The etch step (*CH2)SiF(CH3)2 + HCl(g) → *CH3 + SiClF(CH3)2(g) (HCl breaking the last Si-C back bond) on (101) surface of α-cristobalite SiO2 with a single-silanol density of 4.9 nm⁻² (1.63 nm² cell) was studied in HSE06-D3(BJ)//r2SCAN+rVV10 with a CCSD(T) cluster correction (remark: r2SCAN+rVV10 missed its lab check on barriers), where its activation barrier (from the adsorbed state) equals 2.06 eV, its transition-state energy (relative to the separated reactants) equals 1.66 eV and its reverse barrier (from the adsorbed products) equals 2.69 eV.